| Compound | Symmetry | Method | Result |
|---|---|---|---|
| Sc4NiRh2Zn | #166 | r²SCAN | Sc-3d N(E_F) per eV per Sc atom 0.48; Ni-3d N(E_F) per eV per Ni atom 0.52; Rh-4d N(E_F) per eV per Rh atom 0.37; Zn-3d N(E_F) per eV per Zn atom 0.009 |
| Fe2Pt5 | #15 | r²SCAN | Fe-3d N(E_F) per eV per Fe atom 0.76; Pt-5d N(E_F) per eV per Pt atom 0.49 |